{"formula": "bare Si(100), with buckled dimers (p(2×2)) versus amorphous Si3N4 with 4.3 NH2 and 4.3 NH per nm²", "case": "initial uptake of methylsilane with no inhibitor, precursor at 10 Pa", "xc": "transition-state theory on r2SCAN+rVV10 (no better than guessing on published processes)", "remark": "this method missed its lab check on sticking probabilities; first steps on ideal surfaces, not a film's selectivity; one patch of a glass that a learned potential made; the limits are for a further step that takes 1 s or no time; the slab has a lower form; this approach missed its lab check on selectivity; uptake on bare Si may be too low", "lower bound of the common logarithm of the bare Si to Si3N4 uptake-rate ratio at T = 600 °C": 7.9, "upper limit on the base-10 logarithm of the ratio of precursor uptake rates on bare silicon versus Si3N4 at 600 °C": 9.0}